Q: What does r²SCAN give for H impurity at the (20-21) symmetric tilt boundary with [1-210] tilt axis in hexagonal close-packed Ru (replacing ruthenium 0.8 Å from the grain-boundary plane, one solute atom for every 0.72 nm²) (remark: this method missed its lab check; the solute relaxes over 1 Å off that site)?
A: The segregation energy from an interstitial site in bulk Ru (negative if bound) is 1.34 eV.

Task: estimate the PBE0-D3(BJ)/SMD//B3LYP-D4 result for the reaction of the NH2O⁻ anion with Si(GeH3)(OH)2–GeH3 (model compound for SiGe) that cleaves the Si–Ge linkage in water (microsolvated by 3 extra waters, 1 mol/L etchant, associative route) (remark: this method missed its lab check).
Answer: Gibbs energy of the product complex relative to the separated reactants (25 °C) -83.8 kJ/mol

Task: estimate the HSE06 on r²SCAN+rVV10 geometries result for NaCl-type GaN with Y substituting 16.7% of the cations (0 GPa, Ga40Y8N48 quasirandom supercell, single configuration) (remark: this method missed its lab check).
Answer: calculated band gap (counting any defect levels) 2.49 eV

Q: What does rev-vdW-DF2 give for the surface reaction MoO2Cl_ads → MoOCl_ads + O_ads on Mo(110) with 8.0 × 10¹⁴ cm⁻² of preadsorbed O (periodic surface cell of 1.12 square nanometres) (remark: this method puts whole depositions too far uphill; the layer rearranges into a higher form than its reference, and a lower one may exist)?
A: The reaction energy (each species adsorbed separately) is -0.05 eV.

Task: estimate the harmonic transition-state theory on optB88-vdW//rev-vdW-DF2 result for the reaction (Cp)* → CHCHCHCHCH* on Ni/Si-terminated NiSi(010) (axes b < a < c) (remark: the same calculation in rev-vdW-DF2 missed its lab check on barriers; the barrier may be too low, as DFT didn't follow the whole path).
Answer: log10 of the forward rate constant in s⁻¹ (200 °C) 0.1, log10 of the forward rate constant in s⁻¹ (300 °C) 2.4 and log10 of the forward rate constant in s⁻¹ (400 °C) 4.0

Task: estimate the PBE0-D3(BJ)/SMD//B3LYP-D4 result for the EDA-assisted Si–Si hydrolysis step in aqueous silicon etching (cluster model Si(OH)3-SiH3) (microsolvated by 3 extra waters, 1 mol/L etchant, associative route) (remark: this method missed its lab check; a structure keeps a stray imaginary mode).
Answer: Gibbs energy of the third transition state relative to the separated reactants (H transfer, 25 °C) 1.9 kJ/mol

Q: What does DD-PBE0 on HSE06 geometries give for N_O in bixbyite indium(III) oxide (net charge +3, spin quantum number 1, approx. C1 local symmetry) (remark: such values missed their lab check; not corrected for spin contamination)?
A: The zero-field splitting D (spin-spin part only) is 35102 MHz and the size of the zero-field splitting E (spin-spin part only) is 281 MHz.

Task: estimate the r²SCAN+rVV10//rev-vdW-DF2 result for the RuAl(100) surface reaction of H2O* with O* to yield 2 OH* (terminating layer Al) (remark: not checked against measurements).
Answer: reaction energy (each species adsorbed separately) -1.04 eV

Task: estimate the r²SCAN+rVV10 result for a surface Co atom (bonded to H and 9 Co, and to Si of the adsorbate; 0.1 Å above the adsorbate-free surface's top heavy atom; one of 2 alike) beside reacted SiH2Cl2 (split into Cl2Si (on Co) and 2 × H (on Co)) on bare Co(0001) surface (at a coverage of 1.19/nm²) (remark: other products may be lower).
Answer: bond length Co-H 1.65 Å, shortest bond length Co-Co 2.43 Å, longest bond length Co-Co 2.56 Å and bond length Co-Si (to the adsorbate) 2.20 Å

Task: estimate the r²SCAN+rVV10 result for Pt(MeCp)Me3 adsorbed on bare W(110) (coverage 0.88 × 10¹⁴ cm⁻², molecular state) (remark: partly dissociated, with a bond stretched by over 18%; at best metastable, as a reacted form is lower in r2SCAN+rVV10).
Answer: shortest bond from adsorbate Pt to surface W 2.83 Å, shortest bond from adsorbate C to surface W 2.19 Å, shortest bond from adsorbate H to surface W 1.91 Å, largest change in Pt-C bond length on adsorption 0.715 Å, largest change in C-H bond length on adsorption 0.124 Å and largest change in C-C bond length on adsorption 0.108 Å

Task: estimate the PBE0-D3(BJ)//ωB97X-D3(BJ) result for the formation of the CHCl⁺/CCl2⁻ ion pair in electron collisions with free C2HCl3 molecules (parent molecule: trichloroethylene) (remark: not checked against measurements).
Answer: thermochemical threshold energy at 0 K 13.32 eV

Q: What does LAK ΔSCF on r²SCAN geometries give for an In atom (neighbours O at 2.11, 2.14, 2.17, 2.17 and 2.30 Å; nearest metal Zn at 3.00 Å; 2.15 Å from the defect) at an O vacancy (charge +2; the missing O was bonded to 4 In; nearest metals In at 2.1 Å, In at 2.2 Å, In at 2.4 Å, In at 2.8 Å and In at 3.6 Å) in non-crystalline In-Zn oxide of metal composition In:Zn = 5:1 (remark: not checked against measurements; a learned potential made the glass; without the cell's charged background, about 0.2 eV higher per unit of positive charge)?
A: The core-level In 3d binding-energy shift (relative to its element's mean in the defect-free film) is 0.54 eV.

Q: What does ωB97M-V/SMD//B3LYP-D4 with no outer waters give for [VO2(C2O4)(H2O)]− in water (distorted trigonal bipyramidal, singlet, ligand bound by 2 carboxyl O; ligand, in any protonation state: oxalate)?
A: The HOMO energy is -10.121 eV, the LUMO energy (may be a diffuse state) is -0.061 eV, the continuum solvation energy is -296.9 kJ/mol and the dipole moment (about the center of mass) is 11.74 D.

Q: What does B2GP-PLYP-D3(BJ)//ωB97X-D3(BJ) give for dissociative ionization of gas-phase TeOBr2 by electron impact to give TeBr2⁺ + O + 2e⁻ (remark: not checked against measurements)?
A: The thermochemical threshold energy at 0 K is 12.07 eV.

Task: estimate the r²SCAN result for an O atom (bonded to 3 In and 1 Ga; 3.02 Å from the defect) at an O vacancy holding one H (charge +1; as H on metal; the missing O was bonded to 3 In and 1 Ga; nearest metals Ga at 1.9 Å, In at 2.2 Å, In at 2.4 Å, In at 2.5 Å and Ga at 3.4 Å) in non-crystalline In–Ga–Zn oxide with [In]:[Ga]:[Zn] = 2:1:2 (remark: not checked against measurements; a learned potential made the glass; without the cell's charged background, about 0.2 eV higher per unit of positive charge; with the core hole its sign may differ).
Answer: initial-state O 1s binding-energy shift (relative to its element's mean in the defect-free film) 0.36 eV and initial-state O 1s binding-energy shift (relative to the same atom without the defect) 0.10 eV

Q: What does r²SCAN+rVV10//rev-vdW-DF2 give for NO adsorbed on Ir(111) precovered with 1.9 (MeCp) per nm² (1.61 nm² cell) (remark: the same calculation in rev-vdW-DF2 missed its lab check on clean surfaces; the clean surface's cell may differ in width)?
A: The change in adsorption energy from the clean surface (positive if weaker) is -0.08 eV.

Q: What does transition-state theory on rev-vdW-DF2//r²SCAN+rVV10 give for the reaction N-H* + W(NtBu)2(NMe2)2 → N-W(NtBu)2(NMe2)* + HNMe2 (first ligand exchange) on β-Si3N4(0001) terminated with 6.0 NH2 and 6.0 NH groups per nm² (1.50 nm² simulation cell) (remark: r2SCAN+rVV10 missed its lab check on barriers)?
A: The log10 of the rate constant of crossing the barrier in s⁻¹ (from the adsorbed state, 100 °C) is 0.6, the log10 of the rate constant of crossing the barrier in s⁻¹ (from the adsorbed state, 200 °C) is 3.1, the log10 of the rate constant of crossing the barrier in s⁻¹ (from the adsorbed state, 300 °C) is 4.8 and the log10 of the rate constant of crossing the barrier in s⁻¹ (from the adsorbed state, 400 °C) is 5.9.

Task: estimate the r²SCAN+rVV10 result for the reaction Mo(CO)6 → Mo(CO)5* + CO on AlN(0001) with 75% of the surface Al atoms bearing NH2 and 25% bearing NH3 (1.00 nm² periodic slab model) (remark: the polar slab has an unscreened field).
Answer: Bader charge of the reacting N atom at the transition state -1.54 e, Bader charge of the reacting Mo atom at the transition state 1.40 e and Bader charge of the reacting C atom at the transition state 1.15 e

Task: estimate the transition-state theory on RPBE//r²SCAN+rVV10 result for the etch step (*O)Si(OH)3 + H2O(g) → *OH + Si(OH)4(g) (H2O breaking the last Si-O back bond, with a neighbouring group of the surface as the proton's relay; once the site has reacted with 2 H2O) on a-SiO2 surface with OH coverage of 4.1 nm⁻² (initial d(Si-O) = 1.61, 1.61, 1.63, 1.65 Å at the reacting Si, 1.63 Å bond broken, cell area 1.45 nm²) (remark: r2SCAN+rVV10 missed its lab check on barriers; one patch of a glass that a learned potential made; one site of one small amorphous model; the products lie above the transition state; the surface is metastable, as it has a lower form).
Answer: log10 of the rate of crossing the barrier in s⁻¹ (from the gas at 1 Torr, per free site, 25 °C) -25.0, log10 of the rate of crossing the barrier in s⁻¹ (from the gas at 1 Torr, per free site, 250 °C) -14.1 and log10 of the rate of crossing the barrier in s⁻¹ (from the gas at 1 Torr, per free site, 600 °C) -8.3

Task: estimate the PBEsol on r²SCAN+rVV10 geometries result for the perovskite modification of PbZrO3 (space group R3c, zero stress, pseudocubic axes with a ≤ b ≤ c) (remark: this method missed its lab check).
Answer: optical permittivity along a 6.25, optical permittivity along b 6.25 and optical permittivity along c 6.24

Q: What does r²SCAN + transition-state theory with a kT/h prefactor give for a Si dangling bond (backed by three O) near the interface of SiO2 on Si(001) (model 2) (2.6 Å into the amorphous SiO2 from interface 1, total charge 0, reaction: Si• + H2O → Si-OH + H) (remark: one path at one site in one model; not checked against measurements)?
A: The log10 of the zero-point-corrected forward rate per second (at 125 °C) is 2.8, the log10 of the zero-point-corrected forward rate per second (at 400 °C) is 7.1, the log10 of the zero-point-corrected reverse rate per second (at 125 °C) is -5.6 and the log10 of the zero-point-corrected reverse rate per second (at 400 °C) is 2.2.

Task: estimate the LDA on r²SCAN+rVV10 geometries result for a short-circuited W(110)/Hf0.5Zr0.5O2(001)/W(110) capacitor with a polar Pca2_1 film (8 cation planes thick, ordered alloy, bcc W strained to fit the film, abrupt single-domain model, polarization counted from cubic fluorite, with 1/2 O added and 1/2 H added for each outermost cation at its top interface, polarized away from the top interface) (remark: not checked against measurements; includes any change in the interface's reconstruction).
Answer: energy change from the stoichiometric interface (relative to O2 and H2 at 0 K, uncorrected) -4.93 eV per OH added

Task: estimate the r²SCAN + a Boltzmann size-effect model result for tungsten aluminum boride [Cmcm] (single-crystalline, (110) top surface, I ∥ [001], specularity parameter p = 0 at all surfaces) (remark: not checked against measurements; its bulk resistivity comes from a calculation that missed its lab check).
Answer: square-wire resistivity at 295 K (5 nm wide) 65.7 μΩ cm, square-wire resistivity at 295 K (10 nm wide) 44.1 μΩ cm and square-wire resistivity at 295 K (20 nm wide) 32.5 μΩ cm

Task: estimate the LAK on r²SCAN geometries result for a Ga atom (bonded to 4 O; 3.69 Å from the defect) at an O vacancy holding one H (charge +1; as H on metal; the missing O was bonded to 2 Ga and 2 Zn; nearest metals Ga at 1.7 Å, Zn at 2.5 Å, Zn at 2.7 Å, Zn at 3.4 Å and Ga at 3.6 Å) in non-crystalline Ga-Zn oxide of metal composition Ga:Zn = 1:2 (remark: such values missed their lab check; a learned potential made the glass; includes a lasting rearrangement of the glass).
Answer: quadrupole coupling C_Q of ⁷¹Ga 29.0 MHz